Within GGA-PBE, SrZrPd4Al4 (space group No. 99) is found to have a density ρ of 6.287 g/cm³, a ⟨d_NN⟩ of 2.613 Å, a unit cell dimension a of 4.289 Å, a cell length c of 10.23 Å and an average Al-site bond length (first coordination sphere) of 2.512 Å.
Within SCAN, ordered ScGa0.5Al0.5O3 (space group No. 187) (-0.75% strain applied along the [1-100] axis) is found to have a hole effective mass (harmonic mean over directions) of 1.191 mₑ.
ordered Mg0.5Cd0.25Zn0.25S (space group No. 121) (-2.4% (001) biaxial strain) was studied in GGA-PBE, where its V/N equals 22.6 Å³/atom.
KSrNb2O6 (space group No. 123) was studied in GGA-PBE, where its density of electronic states g(E) within roughly 0.2 eV on either side of the Fermi level equals 0.184 states/eV per atom.
Within mBJ, Cd2TiGeO6 (space group No. 146) is found to have a computed E_g of 3.87 eV.
Within DFT-LDA, ordered Si3.5Ge1.5C2 (space group No. 160) (under 1.5 GPa pressure) is found to have a density of electronic states g(E) within roughly 0.4 eV on either side of the Fermi level of 0.238 states/eV per atom.
Zr7P4O8 (space group No. 2) was studied in r²SCAN, where its density ρ equals 4.818 g/cm³, its ⟨d_NN⟩ equals 2.202 Å, its unit cell dimension a equals 6.482 Å, its cell length b equals 6.739 Å, its cell length c equals 7.793 Å and its ⟨d⟩ from the P site to its 4 NNs equals 2.618 Å.
Within GGA-PBEsol, SnSi7 (space group P3m1) (+2% biaxial strain in the (0001) plane, other dimensions held) is found to have a density of electronic states g(E) within roughly 0.2 eV on either side of the Fermi level of 0.085 states/eV per atom, a strain energy E_s of 10.30 meV atom⁻¹ and a direction-averaged in-plane stress σ_ip (positive for tension) of 3.753 GPa.
TaNbCN (space group No. 156) (+2.4% (0001) biaxial strain) was studied in GGA-PBEsol, where its V/N equals 11.0 Å³/atom.
Within r²SCAN, CsGa7 (space group R-3m) (+2% uniaxial strain along [0001], other dimensions held) is found to have a computed E_g of 0.00 eV.
Within PET-OMat-S (machine-learned potential), ordered Zn0.25Hg0.75Se0.125S0.125Te0.75 (space group No. 160) is found to have an elastic constant C44 of 10.85 GPa, a Poisson's ratio (Voigt–Reuss–Hill average) of 0.332, a longitudinal sound velocity v_l (polycrystalline) of 2.829 km s⁻¹, a S-wave velocity of the polycrystalline material of 1.419 km s⁻¹ and a Θ_D (elastic) of 147.9 K.
ordered GaP0.5As0.5 (space group No. 156) was studied in GGA-PBEsol, where its lowest Γ-point phonon frequency excluding acoustic modes (imaginary reported as negative) equals 61.99 cm^-1.
Co2Ni2CuPd (space group No. 156) (+1% strain applied along the [0001] axis) was studied in GGA-PBE, where its density of electronic states g(E) within roughly 0.4 eV on either side of the Fermi level equals 1.179 states/eV per atom, its near-E_F spin polarization equals -67.69 %, its largest atomic spin magnetic moment equals 1.844 μ_B, its strain energy E_s equals 0.964 meV atom⁻¹ and its σ_uniaxial (tensile > 0) equals 2.693 GPa.
Within PBEsol+D3(BJ), In9Ga3Se6TeS5 (space group No. 157) (-1% (0001) biaxial strain) is found to have a hole effective mass (harmonic mean over directions) of 0.228 mₑ.
ordered WS1.25Se0.75 (space group No. 156) was studied in PBE+D3(BJ), where its density ρ equals 8.568 g/cm³, its ⟨d_NN⟩ equals 2.451 Å, its unit cell dimension a equals 3.199 Å, its cell length c equals 24.77 Å and its ⟨d⟩ from the W site to its 6 NNs equals 2.456 Å.
MgCdZnS3 (space group No. 156) ((0001) plane strained biaxially by +2.4%, remaining dimensions unchanged) was studied in GGA-PBE, where its computed E_g equals 1.52 eV.
Within PET-OMAD-S (machine-learned potential), In4Ga2N3As3 (space group No. 8) is found to have a formation energy from the elements of 0.00 eV per atom.
CdZnCl4 (space group I-4) (-1.5% biaxial strain in the (100) plane) was studied in PET-MAD-S 1.6 (machine-learned potential), where its strain energy E_s equals 0.551 meV atom⁻¹ and its direction-averaged in-plane stress σ_ip (positive for tension) equals -0.221 GPa.
ordered KTa0.5Nb0.5O3 (space group No. 225) (under 2.5 GPa pressure) was studied in DFT-LDA, where its computed lowest direct bandgap equals 1.790 eV.
Within GGA-PBE, a freestanding sheet of ZrTiSnS6 (lattice parameters set to ZrTiSnSe6 values) is found to have an electron affinity of 5.63 eV.
Within PET-MAD-S 1.6+D3(BJ) (machine-learned potential), stannite CuZn2InSe4 (under 2 GPa pressure) (remark: without LO-TO splitting) is found to have a highest-frequency Γ mode without LO–TO splitting of 233 cm^-1.
Ba2FeNbO6 (space group No. 38) (-0.8% (001) biaxial strain) was studied in GGA-PBE, where its longest Nb bond length in the first coordination shell equals 2.015 Å and its perpendicular strain ε_⊥ along the (001) normal equals 0.313 %.
A freestanding sheet of HfSTe (+2.4% in-plane biaxial strain) was studied in LDA+SOC, where its WF equals 4.89 eV.
WPd2NiSi2 (space group No. 156) was studied in PET-OMat-S (machine-learned potential), where its lowest Γ-point phonon frequency excluding acoustic modes (imaginary reported as negative) equals 94.30 cm^-1.
Mo3Nb3Al2C4 (space group No. 164) was studied in GGA-PBE, where its unit cell dimension a equals 3.081 Å, its cell length c equals 18.91 Å, its density ρ equals 7.140 g/cm³, its ⟨d_NN⟩ equals 2.262 Å, its shortest bond length from Al to its first coordination sphere equals 2.801 Å and its longest Al bond length in the first coordination shell equals 3.081 Å.
Within MACE-MPA-0 (machine-learned potential), Hf2Zr3C5 (space group R-3m) is found to have a formation energy from the elements of -0.94 eV per atom.
Within GGA-PBEsol, Ca2TiFeO6 (space group P4/mmm) is found to have a computed E_g of 0.00 eV.
Within GGA-PBE, LaNiGa2 (space group No. 65) is found to have a V/N of 20.1 Å³/atom.
Co10Pd5Ni (space group Pm) (+2% uniaxial strain along [001]) was studied in GGA-PBEsol, where its longest Pd bond length in the first coordination shell equals 2.685 Å and its mean lateral strain ε_lat equals -0.513 %.
InVC2 (space group No. 156) (ordered, space group P3m1, 10% unlike pairs) was studied in GGA-PBE (remark: doubtful: a label or description may not fit the structure that was computed), where its formation energy from the elements equals 0.65 eV per atom.
Ni3Al (space group No. 164) was studied in GGA-PBE, where its density ρ equals 7.242 g/cm³, its ⟨d_NN⟩ equals 2.470 Å, its unit cell dimension a equals 2.611 Å, its cell length c equals 7.889 Å and its ⟨d⟩ from the Ni site to its 12 NNs equals 2.550 Å. When Ni3Al (Pm-3m) is measured, the density is 7.5 g/cm³.
Within DFT-LDA, WNbCN (space group No. 123) (lattice parameters set to TiNbCN values) (remark: doubtful) is found to have an average electron speed at the Fermi level of 6.325 10⁵ m/s.